Simulation summary

[r²SCAN] In₃PdSr₂ in Cm: mean distance from the Pd site to its 4 nearest neighbours = 2.800 Å